{"compound": "RuVO2F6", "space_group": "Amm2", "method": "PBEsol with ACBN0's U's", "mean U of the most electronegative anion's p shell by ACBN0 [eV]": 7.1}